Simulation summary

| Crystal | Symmetry | Method | Remark | E_f [eV/atom] |
|---|---|---|---|---|
| MoRhCo2 | P4/mmm | GGA-PBE | doubtful: it includes the strain energy of another functional's geometry | -0.04 |